VTiO4 (Cmmm), (100) surface, 9.8 Å film
functional: PET-OMat-S (machine-learned potential)
E_surf: 0.7 J m-2

beta-tritin tetranitride (#176), (0001) surface plane, 3.4 Å thin film
functional: rev-vdW-DF2
remark: doubtful: it includes the strain energy of another functional's geometry
E_surf: 1.1 J m-2

HfTi2N3 (#164), (10-10) surface plane, 10.6 Å thin film
functional: MACE-MPA-0 (machine-learned potential)
E_surf: 2.5 J m-2

ordered In0.6Al0.4As0.8Sb0.2 (#8), (010) surface plane, 8.5 Å thin film
functional: optB88-vdW
remark: doubtful: it includes the strain energy of another functional's geometry
E_surf: 0.6 J m-2

nickel monosilicide (#59), (001) surface plane, 18.7 Å thin film
functional: PBEsol
E_surf: 2.1 J m-2

Ba3GaN3 (#176), (0001) surface plane, 8.5 Å thin film
functional: LAK
remark: doubtful: it includes the strain energy of another functional's geometry
E_surf: 0.4 J m-2

ordered Mg0.5Hg0.5S0.75Se0.25 (#160), (11-20) surface plane, 8.4 Å thin film
functional: PBE+D3(BJ)
remark: doubtful: it includes the strain energy of another functional's geometry
E_surf: 0.5 J m-2

Cu2Ni3Sn2 (#12), (001) surface plane, 14.5 Å thin film
functional: PBE
E_surf: 1.0 J m-2

face-centered cubic aluminium, (001) surface plane, 8.0 Å thin film
functional: SevenNet-l3i5 (machine-learned potential)
E_surf: 0.8 J m-2
expt.: Al (Fm-3m): mean surface energy = 1.14 J/m² (at 23-32% of melting temperature, possibly oxidized surface, void annealing)

Y2Sc2AlPN4 (Imm2), (010) surface, 6.8 Å film
functional: PBE
remark: doubtful: it includes the strain energy of another functional's geometry
E_surf: 1.0 J m-2

fcc elemental ruthenium, (111) surface plane, 10.9 Å thin film
functional: r²SCAN+rVV10
E_surf: 3.0 J m-2

Ca4P2O (I4/mmm), (100) surface, 6.7 Å film
functional: PBE+D4
remark: doubtful: it includes the strain energy of another functional's geometry
E_surf: 1.0 J m-2

GeSiN2O (P21), (100) surface, 9.7 Å film
functional: RPBE
remark: doubtful: it includes the strain energy of another functional's geometry
E_surf: 1.5 J m-2

wurtzite aluminum monophosphide, (11-20) surface plane, 11.6 Å thin film
functional: SevenNet-0 (machine-learned potential)
E_surf: 0.8 J m-2

ferroelectric LiTaO3 (R3c), (11-20) surface, 10.3 Å film
functional: MACE-MPA-0+D3(BJ) (machine-learned potential)
E_surf: 1.5 J m-2

Ba2CdAs2 (#36), (100) surface plane, 4.6 Å thin film
functional: PBEsol
E_surf: 0.6 J m-2